Simulation summary

Within SCAN, TiSn3SSe7 in P3m1 is found to have a directionally averaged hole effective mass (harmonic mean) of 0.203 m0.
Si2STeSe2 in Cm was studied in r²SCAN+D3(BJ) (remark: doubtful), where its directionally averaged hole effective mass (harmonic mean) equals 1.643 m0.
ordered GeS0.5Se1.5 in Cm was studied in HSE06+D3(BJ) (remark: doubtful), where its directionally averaged hole effective mass (harmonic mean) equals 0.551 m0.
Within DFT-PBEsol, the sodium thorium antimonide Na2ThSb2 in P-3m1 (remark: doubtful) is found to have a directionally averaged hole effective mass (harmonic mean) of 0.360 m0.
Sc3H2FBr3I3 in Cm was studied in vdW-DF-cx (remark: doubtful), where its directionally averaged hole effective mass (harmonic mean) equals 0.767 m0.
Within r²SCAN+D3(BJ), Rh2Cl2I3Br in P1 (remark: doubtful) is found to have a directionally averaged hole effective mass (harmonic mean) of 2.389 m0.
Within mTASK, the sodium actinium scandium selenide Na2AcScSe4 in P2/m is found to have a directionally averaged hole effective mass (harmonic mean) of 0.651 m0.
Within optB88-vdW, Cs2Rb3KAt6 in Cm is found to have a directionally averaged hole effective mass (harmonic mean) of 0.926 m0 and a mixing energy relative to CsK2At3 and CsRb2At3 in the P-3m1 structure of 1.028 meV/atom.
LiBa4AgC2O10 in I-42m was studied in DFT-r2SCAN (remark: doubtful), where its directionally averaged hole effective mass (harmonic mean) equals 1.984 m0.
Within DFT-PBEsol, the potassium indium selenide KInSe2 in P-3m1 is found to have a directionally averaged hole effective mass (harmonic mean) of 0.562 m0, a G_VRH of 21.28 GPa, a Hill-averaged Young's modulus of 54.05 GPa, a single-crystal elastic constant C11 of 73.59 GPa and a single-crystal elastic constant C12 of 28.68 GPa.
the cesium niobium oxide CsNbO3 in R3m was studied in DFT-PBEsol (remark: doubtful), where its directionally averaged hole effective mass (harmonic mean) equals 2.159 m0.
PbZn3Hg2S5Se in Cm was studied in DFT-r2SCAN (remark: doubtful), where its directionally averaged hole effective mass (harmonic mean) equals 0.659 m0.
the calcium aluminum niobium oxide Ca2AlNbO6 in I4/m was studied in optPBE-vdW (remark: doubtful), where its directionally averaged hole effective mass (harmonic mean) equals 1.893 m0.
HfSn2SSe5 in P3m1 was studied in PBEsol+SOC, where its directionally averaged hole effective mass (harmonic mean) equals 0.372 m0.
Within DFT-PBEsol, Na2CdBr4 in Cmmm (remark: doubtful) is found to have a directionally averaged hole effective mass (harmonic mean) of 1.864 m0.
CdTiTeO6 in P312 was studied in r²SCAN+rVV10 (remark: doubtful), where its directionally averaged hole effective mass (harmonic mean) equals 1.831 m0.
ordered Sr0.5Ba0.5Se0.5Te0.5 in R3m was studied in DFT-PBEsol, where its directionally averaged hole effective mass (harmonic mean) equals 0.406 m0, its G_VRH equals 22.09 GPa, its Hill-averaged Young's modulus equals 55.47 GPa, its single-crystal elastic constant C11 equals 64.75 GPa and its single-crystal elastic constant C12 equals 20.33 GPa.
Within BEEF-vdW, the scandium indium nitride Sc4In3N7 in R3m is found to have a directionally averaged hole effective mass (harmonic mean) of 0.451 m0.
NaCu2PSe3S in Cm was studied in PBEsol+U, where its directionally averaged hole effective mass (harmonic mean) equals 0.728 m0.
the zinc cadmium aluminum selenide Zn2CdAl2Se6 in P1 was studied in DFT-PBEsol, where its directionally averaged hole effective mass (harmonic mean) equals 0.923 m0, its G_VRH equals 20.62 GPa, its Hill-averaged Young's modulus equals 52.94 GPa, its frequency of the highest optical mode at Γ in the computed cell equals 356.8 cm^-1, its mixing energy relative to Zn3Al2Se6 and Cd3Al2Se6 in the R3 structure equals 1.103 meV/atom and its Poisson's ratio (Hill) equals 0.284.
Na2LaO6I in R-3 was studied in AM05, where its directionally averaged hole effective mass (harmonic mean) equals 2.095 m0.
the potassium copper antimonide K3Cu3Sb2 in R-3m was studied in DFT-PBEsol (remark: doubtful), where its directionally averaged hole effective mass (harmonic mean) equals 0.592 m0.
Within DFT (LDA), ordered In0.4Al0.6As0.2P0.8 in R3m is found to have a directionally averaged hole effective mass (harmonic mean) of 0.248 m0.
ordered HgIn0.5Al0.5Cl2 in Cm was studied in DFT-PBEsol, where its directionally averaged hole effective mass (harmonic mean) equals 0.170 m0, its G_VRH equals 3.67 GPa, its Hill-averaged Young's modulus equals 9.78 GPa, its Poisson's ratio (Hill) equals 0.332 and its longitudinal sound velocity v_l (polycrystalline) equals 1.754 km s⁻¹.
Within optB86b-vdW, GaBiTeSe in Cm (remark: doubtful: the gap is so narrow that the bands may be inverted) is found to have a directionally averaged hole effective mass (harmonic mean) of 0.131 m0.
the cesium indium sulfide CsInS2 in R-3m was studied in DFT (LDA), where its directionally averaged hole effective mass (harmonic mean) equals 0.646 m0, its G_VRH equals 24.56 GPa, its Hill-averaged Young's modulus equals 63.88 GPa, its single-crystal elastic constant C11 equals 80.91 GPa and its single-crystal elastic constant C12 equals 39.13 GPa.
the aluminum lead oxide AlPbO3 in P-31m was studied in MS-B86bl (remark: doubtful: the gap is so narrow that the bands may be inverted), where its directionally averaged hole effective mass (harmonic mean) equals 0.091 m0.
Within DFT-PBEsol, In4TeS3 in Pm is found to have a directionally averaged hole effective mass (harmonic mean) of 0.382 m0, a G_VRH of 19.43 GPa, a Hill-averaged Young's modulus of 48.43 GPa, a frequency of the highest optical mode at Γ in the computed cell of 299.5 cm^-1, a mixing energy relative to InS and InTe in the Pnnm structure of 28.70 meV/atom and a Poisson's ratio (Hill) of 0.246.
Pb3MgS2Se2 in R3m was studied in DFT-r2SCAN, where its directionally averaged hole effective mass (harmonic mean) equals 0.197 m0.
Within r²SCAN+rVV10, ZnSbI in Cmcm is found to have a directionally averaged hole effective mass (harmonic mean) of 0.257 m0.
Within DFT-PBEsol, ordered Sc0.5Ga0.25Al0.25N in P2/m is found to have a directionally averaged hole effective mass (harmonic mean) of 0.585 m0, a G_VRH of 133.7 GPa, a Hill-averaged Young's modulus of 335.2 GPa, a Poisson's ratio (Hill) of 0.254 and a longitudinal sound velocity v_l (polycrystalline) of 8.972 km s⁻¹.
Within PBEsol+D4, ordered Cs0.5Rb0.5H in R3m is found to have a directionally averaged hole effective mass (harmonic mean) of 0.677 m0, a G_VRH of 7.93 GPa, a Hill-averaged Young's modulus of 19.51 GPa, a single-crystal elastic constant C11 of 21.41 GPa and a single-crystal elastic constant C12 of 8.41 GPa.